Computed values

| Crystal | Space group | System | Method | Remark | N(E) within ~0.2 eV of EF [states/eV per atom] |
|---|---|---|---|---|---|
| ordered Zr0.6Ti0.4N(010) slab | Immm | film thickness 4.4 Å | DFT-HSE06 | doubtful | 0.391 |
| tantalum niobium silicide TaNbSi | Fmmm | - | DFT-r2SCAN | - | 0.560 |